DFT results

Within HSE06+BSE, Cs2PbF6 [P-3m1] is found to have an electron–hole binding energy of the lowest direct excitonic state of 2.946 eV, an energy of the first bright exciton of 3.562 eV and a refractive index at 589 nm including excitonic effects of 1.627.
Within GGA-PBEsol, HfTiSn2 [P4/mmm] is found to have a bulk resistivity × MFP, c direction of 15.66 10⁻¹⁶ Ω m².